Calculated properties

formula & system & theory & remark & result \\
\hline
freestanding ZrO$_2$ membrane with (111) faces and 5 cation layers, derived from the polar oIII polymorph (Pca2_1) & polar axis ∥ c, biaxial strain ε = +1.5%, uncapped & one-shot HSE06 on r²SCAN+rVV10 orbitals and geometries & not checked against measurements; the k-mesh can miss a band edge & electron affinity of the P+ face measured from the bulk E$_C$ 1.82 eV; depth of the bulk conduction band minimum below the vacuum level of the negative polar face 2.99 eV \\
free-standing (110) slab of tetragonal (P42/nmc) HfO$_2$ with 4 cation layers & indexing cell: 3.6 × 3.6 × 5.2 Å, adsorbates: none, symmetry: constrained & r²SCAN+rVV10 & not checked against measurements; keeps its phase only while its symmetry is held; the k-mesh can miss a band edge & χ (bulk CBM, two-surface average) 3.18 eV \\
freestanding Hf$_{0.5}$Zr$_{0.5}$O$_2$ membrane with (101) faces and 12 cation layers, derived from the polar oIII polymorph (Pca2_1) & P ∥ c, alt. Hf/Zr planes, 1×2 cell, 1 O²⁻ per 74 Å² relocated from (−) face to (+) face & one-shot HSE06 on r²SCAN+rVV10 orbitals and geometries & not checked against measurements; the k-mesh can miss a band edge & electron affinity of the P+ face measured from the bulk E$_C$ 2.22 eV; depth of the bulk conduction band minimum below the vacuum level of the negative polar face 1.27 eV \\